- 4H-SiC, molybdenum incorporated on the silicon sublattice, 4H polytype, charge +1, spin 1/2, on the quasi-cubic site of Si, about Cs symmetry, nucleus: C with 4 Si at 1.88 to 1.89 Å, 4.84 Å from the atom with the most spin, mean of 2 alike: r2SCAN on HSE06 geometries (remark: in a test radical the isotropic part was over 25% off the all-electron value) isotropic HFCC for ¹³C 2.86 MHz, axial component b of the carbon-13 hyperfine tensor (A∥ = a + 2b) 0.53 MHz
- C (Fd-3m), S on C's site next to interstitial H, charge 0, spin 1/2, about Cs symmetry, nucleus: C with 4 C at 1.52 to 1.57 Å, 2.48 Å from the atom with the most spin, mean of 2 alike: PBEsol on HSE06 geometries isotropic HFCC for ¹³C 62.0 MHz, axial component b of the carbon-13 hyperfine tensor (A∥ = a + 2b) 0.85 MHz, spin-up minus spin-down electron count in the atom's Voronoi cell 0.026 electrons